Computed values

formula, space group, system, functional, remark, result, measured
PS2Ti2, R-3m, "sheet, number of layers: 3", HSE06+D3(BJ), -, calculated electronic band gap 0.00 eV, -
ordered TaW0.5Mo0.5, P4/mmm, "(110) slab, 9.1 Å slab", BEEF-vdW, -, vacuum work function 4.89 eV, -
AlSr, -, "(10-10) film, thickness t ≈ 12 Å", r²SCAN, -, density of states within about 0.2 eV of the Fermi energy 0.793 states/eV per atom, -
AuBr4IK2, C2/m, -, HSE06, doubtful, hole effective mass m_h* harmonically averaged over directions 0.275 m_e, -
Ni2PdTi2, P4/mbm, "(100) slab, 6.7 Å slab", r²SCAN, -, vacuum work function 3.93 eV, -
FeAl5, Pmma, "(001) surface, 20.8 Å film", r²SCAN, -, average nearest-neighbor distance 2.486 Å; film thickness measured between the outermost atomic centers 20.03 Å; min. internuclear distance 2.415 Å, -
Ru6NiAl7, R-3, "Hg substituting for Al (next to 2 Ni and 6 Ru), 1 in 14", PBEsol, -, density of states within about 0.4 eV of the Fermi energy 0.689 states/eV per atom, -
Al4As2GaSb3, I-4m2, -, r2SCAN-L, doubtful: it includes the strain energy of another functional's geometry, ΔE_f -0.34 eV atom⁻¹, -
BaO3Sn2, C2, "neutral tin interstitial (Sn_i), calculated in a cell of 36 atoms", PBEsol, -, largest displacement magnitude among host-lattice atoms 1.024 Å, -
FeGa3Sr2, P6_3/mmc, "substitutional nickel on the iron site (Ni_Fe), 1/6 substitution", r²SCAN, not the ground state, density of states within about 0.4 eV of the Fermi energy 0.476 states/eV per atom; spin polarization P close to the Fermi level -17.90 %; total spin moment m_s of the cell 13.43 μB; largest local spin magnetic moment μ_spin 3.054 μB, -
Al11PbRu2, P1, well-separated dopants, PBEsol, "doubtful: the average over energy may be far from the value at the Fermi level itself, and can even change the other way", density of states within about 0.4 eV of the Fermi energy 0.324 states/eV per atom, -
CuNiZnZr, F-43m, "neutral nickel vacancy (V_Ni), pure-element reservoirs, 32-atom supercell", r²SCAN, -, defect formation energy 0.86 eV, -
TaAl7, Fm-3m, "neutral Al vacancy (next to 12 Al), 64-atom cell", PBEsol, -, density of states within about 0.4 eV of the Fermi energy 0.619 states/eV per atom, -
Zn8S7Se, P-4m2, -, HSE06, -, a 3.861 Å; c-axis lattice parameter 21.83 Å, -
MgY2Au, -, "(110) film, about 8 Å thick, with Pd for the outermost Au", PBEsol, doubtful, density of states within about 0.2 eV of the Fermi energy 1.084 states/eV per atom, -
AgPdPt2Sc4, R-3m, "neutral scandium vacancy (V_Sc) (8-fold site), pure-element reservoirs, 32-atom supercell", PBEsol, -, defect formation energy 2.10 eV, -
B2CoFeNi2, Cm, "substitutional iridium on the cobalt site (Ir_Co), 1/6 substitution", PBEsol, -, density of states within about 0.4 eV of the Fermi energy 0.904 states/eV per atom; spin polarization P close to the Fermi level -39.39 %; largest local spin magnetic moment μ_spin 2.012 μB, -
corundum-type O3V2, R-3c, -, HISS, -, largest local spin magnetic moment μ_spin 1.676 μB, ordered moment 1.2 μB (for V)
Sn3PtS6Se2, P3m1, "neutral S-on-Se antisite (next to 3 Pt), 36-atom cell", HSE06+D3(BJ), -, calculated largest spacing between adjacent energy levels near the Fermi level 1.167 eV; calculated energy of the lowest unoccupied state relative to the highest occupied state 1.167 eV, -
Au6MgZn5, C2/m, "neutral zinc vacancy (V_Zn) (site 2 of 3), pure-element reservoirs, 24-atom supercell", PBEsol, -, defect formation energy 0.67 eV, -
VMoMnFeAl, R3m, "(11-20) surface, 4.1 Å film", PBEsol, -, vacuum work function 4.69 eV, -
Zr4C2SbS, P-6m2, -, PBEsol, -, compression modulus 162 GPa, -
In2Sn7, P-31m, "(10-11) slab, 8.5 Å slab", MVS, -, density of states within about 0.2 eV of the Fermi energy 0.506 states/eV per atom, -
BeCdSe2, Pna2_1, -, DD-r2SCANH, -, calculated largest spacing between adjacent energy levels near the Fermi level 3.299 eV; calculated energy of the lowest unoccupied state relative to the highest occupied state 3.299 eV, -